Computed values

When Ba2SrInC (space group P4/mmm) is calculated with GGA-PBEsol, the ρλ along the c-axis is 12.94 10⁻¹⁶ Ω m². We ran r²SCAN on Sc6NiRu2Ir3 (space group C2/m) (+3% uniaxial strain along [010]) and found that its a is 8.945 Å, its b-axis lattice constant is 6.611 Å, its lattice constant c is 7.076 Å, its theoretical density is 9.272 g/cm^3, its average nearest-neighbor distance is 2.773 Å and its shortest Ir–X distance (X in the first shell) is 2.773 Å. We ran PET-MAD-S 1.6 (machine-learned potential) on Mg4GeS5 (space group I4) (remark: without LO-TO splitting) and found that its maximum zone-center phonon frequency (no LO-TO splitting) is 294 cm^-1. We ran GGA-PBEsol on Rb2Na2ZrS3Se (space group P1) and found that its lowest Γ-point phonon frequency excluding acoustic modes (imaginary reported as negative) is 43.15 cm^-1, its ⟨ε∞⟩ is 3.170 and its polarization-averaged long-wavelength refractive index is 1.780. When Zn3Zr2TiN6 (space group P31m) is calculated with PET-OMat-S+D3(BJ) (machine-learned potential), the formation energy is -1.01 eV/atom. When HfTi2N (space group Cmmm) is calculated with GGA-PBEsol, the electronic density of states near the Fermi level (within about 0.2 eV) is 0.415 states/eV per atom, the mean magnitude of the group velocity on the Fermi surface is 3.725 10⁵ m/s, the arithmetic mean of the Voigt and Reuss shear moduli is 97.62 GPa, the isotropic Young's modulus in the Voigt–Reuss–Hill (VRH) scheme is 242.6 GPa, the Poisson's ratio (Hill) is 0.243 and the longitudinal sound velocity vl (polycrystalline) is 5.889 km/s. When Li3Te (space group Pm-3m) (at the lattice parameters of Ag3Te) is calculated with HISS+SOC (remark: doubtful), the mean magnitude of the group velocity on the Fermi surface is 8.122 10⁵ m/s. We ran MS-B86bl on ordered K2S0.5Se0.5 (space group P4/mmm) and found that its effective mass of electrons is 0.38 m_0. We ran optPBE-vdW on CuSiTe3 (space group R-3) (remark: doubtful: it includes the strain energy of another functional's geometry) and found that its formation energy is 0.05 eV/atom. We ran PET-MAD-S 1.6 (machine-learned potential) on MgScPtRh (space group F-43m) and found that its incompressibility is 127 GPa. When ZnHg3SSe2Te (space group Pmm2) is calculated with HSE, the calculated energy band gap is 0.16 eV. When FeTaF6 (space group Fm-3m) (+1% strain applied along the [001] axis) is calculated with r²SCAN (remark: doubtful: the run may have ended in a false, metastable or unconverged electronic or spin state; without LO-TO splitting), the maximum zone-center phonon frequency (no LO-TO splitting) is 580 cm^-1. We ran GGA-PBEsol on NaCaAsO4 (space group I-4) and found that its static dielectric constant κ is 5.3. When HfTi2SiC4 (space group P3m1) is calculated with r²SCAN+D3(BJ)-ATM, the lowest Γ-point phonon frequency excluding acoustic modes (imaginary reported as negative) is 75.73 cm^-1. We ran RPA@r²SCAN on TlO3Cl (space group R3m) and found that its formation energy is -0.27 eV/atom. In experiments on TlO3Cl (phase not stated), the formation enthalpy is -134 kJ/mol, or -0.278 eV/atom (298 K). When CdSnSe2 (space group P4/mmm) is calculated with LDA, the average volume per atom is 23.4 Å3/atom.